First-principles data

r²SCAN+rVV10 run on tetragonal BiCr2GdO8 (space group I-4m2, #119) (remark: the magnetic order is undecided) finished: largest local moment = 6.87 Bohr magnetons, μ_0M_s = 0.35 T, min(E_non-FM) − EFM = 0.0 meV per magnetic atom
HSE06 run on tetragonal CdHg4Se4Te (space group I-4m2, #119) finished: heat of formation = -0.39 eV/atom
r2SCAN run on monoclinic AsCd2P3Sn2 (space group C2, #5) finished: electronic dielectric permittivity εel (r2SCAN meta-GGA) = 11.35
r2SCAN run on cubic O6Sc3Y(111) slab (space group Ia-3, #206) finished: valence band maximum below the vacuum level = 6.07 eV
r²SCAN+D4 run on Bi2GeO5 (space group Cmc21) finished: calculated density = 8.20 g/cm^3, decomposition energy (negative if stable) = 3 meV atom⁻¹
r2SCAN run on wurtzite-derived Mg2SbN3 (space group Cmc21), (100) surface finished: E_surf = 1.41 J m-2
r²SCAN+rVV10 run on Sr3Ir2O7 (space group P2/c) finished: net magnetic moment μ = 0.00 Bohr magnetons per atom
the study of adsorption in BEEF-vdW (on RPBE's structures) run on hexagonal InNTi2(10-10) slab (space group P6_3/mmc, #194), slab: large finished: BEEF-vdW uncertainty in the adsorption energy of OH = 0.30 eV
HSEsol run on K8Ag8YBi7Cl40 (space group P-1) finished: heat of formation = -1.30 eV/atom
r²SCAN, against HSE06's band edges run on BaTiO3 (space group Amm2), interstitial P finished: donor depth below Ec = 0.43 eV, acceptor transition level relative to the valence band maximum = 3.31 eV, distance of the deepest charge transition level from the closer band edge = 1.51 eV
r²SCAN+rVV10 run on tetragonal Cd2Mg3Se5 (space group I-4m2, #119) finished: calculated density = 4.27 g/cm^3, decomposition energy (negative if stable) = 14 meV atom⁻¹, cohesive energy (E_coh) = 3.31 eV/atom
r²SCAN+rVV10 run on rhombohedral MnTe3V (space group R-3, #148) finished: net magnetic moment μ = 1.21 Bohr magnetons per atom